DFT results

Crystal & Symmetry & measured & Functional & Result \\
\hline
double perovskite La2MgTiO6 & - & - & r2SCANh & calculated Eg^dir 4.64 eV; density ρ 6.10 g/cm3; E_compound − E_competing phases -32 meV/atom \\
Li4SiO4 & Cmcm & - & r2SCAN meta-GGA & calculated Eg^dir 6.24 eV \\
Pt4Se3Cl2 & I-4m2 & - & HSE06 hybrid DFT & calculated Eg^dir 1.48 eV \\
BaF2 & P63/mmc & BaF2 (fluorite, Fm-3m): smallest direct gap = 11.0 eV (single crystal, Γ15-Γ1 interband transition, above exciton peak, reflection spectra) & HSE06 hybrid DFT & calculated Eg^dir 8.12 eV \\
HfOTe & P4/nmm & - & GGA-PBE & calculated Eg^dir 1.22 eV \\
SrIn2Po4 & Cccm & - & HSE06 hybrid DFT & calculated Eg^dir 1.40 eV \\
WCl6 & Cm & - & HSE06 hybrid DFT & calculated Eg^dir 2.17 eV \\
O3-LiVO2 & - & - & HSE06 hybrid DFT & calculated Eg^dir 2.99 eV \\
Cs3SbO4 & I-43m & - & r2SCAN meta-GGA & calculated Eg^dir 3.57 eV \\
K2Ni3Se4 & Fddd & - & GGA-PBE & calculated Eg^dir 0.47 eV \\
Tl2InAlTe4 & I-42m & - & HSE06 hybrid DFT & calculated Eg^dir 1.09 eV \\
Ba2ZnAs2 & Ibam & - & HSEsol & calculated Eg^dir 1.24 eV; density ρ 5.47 g/cm3; E_compound − E_competing phases -64 meV/atom \\
CsPb2Br5 & P4/mbm & - & HSE06 hybrid DFT & calculated Eg^dir 4.14 eV \\
KTlRuCl4 & I4mm & - & HSE06 hybrid DFT & calculated Eg^dir 2.02 eV \\
Cs3P7 & Cm & - & HSE06 hybrid DFT & calculated Eg^dir 3.01 eV \\
PbPtO4 & P2_1/m & - & HSE06 hybrid DFT & calculated Eg^dir 1.91 eV; density ρ 9.84 g/cm3 \\
Hf4Os5Sn & R-3m & - & HSE06 hybrid DFT & calculated Eg^dir 1.39 eV \\
Ga3VO7 & R3m & - & HSE06 hybrid DFT & calculated Eg^dir 5.01 eV \\
TiRuOsSi & F-43m & - & HSE06 hybrid DFT & calculated Eg^dir 1.58 eV \\
RbCo2O4 & I-4 & - & HSE06 hybrid DFT & calculated Eg^dir 2.82 eV; density ρ 3.53 g/cm3; E_compound − E_competing phases 99 meV/atom \\
Ca2PtO4 & Pbam & - & HSE06 hybrid DFT & calculated Eg^dir 3.16 eV \\
LiCoFeO4 & Cm & - & r2SCAN meta-GGA & calculated Eg^dir 0.42 eV \\
CrVMoO7 & P-1 & - & r2SCAN meta-GGA & calculated Eg^dir 1.99 eV \\
TlSbO2 & Imma & - & HSE06+D3 & calculated Eg^dir 2.84 eV; density ρ 7.72 g/cm3; E_compound − E_competing phases 26 meV/atom \\